We ran r²SCAN+D3(BJ) on orthorhombic antimony selenide ((010) biaxial strain, ε = -3%) and found that its frequency of the lowest Γ-point optical mode (negative values denote imaginary frequencies) is 19.86 cm⁻¹.
We ran HSE06 on RhKTe2 (R-3m, No. 166) and found that its frequency of the lowest Γ-point optical mode (negative values denote imaginary frequencies) is 83.78 cm⁻¹.